Computed values

We ran DD-PBE0 on HSE06 geometries on a pair made of barium at the hafnium position and an interstitial copper atom in monoclinic hafnia (charge 0, spin 1/2, about C1 symmetry, nucleus: Hf with 7 O at 2.05 to 2.30 Å, 3.8 Å from the atom with the most spin) (remark: hardly checked against measurements for such a metal; the isotropic part lacks core polarization) and found that its isotropic component of the ¹⁷⁷Hf hyperfine tensor is 5.41 MHz and its ¹⁷⁷Hf anisotropic hyperfine parameter b (A∥ = a + 2b) is 1.03 MHz.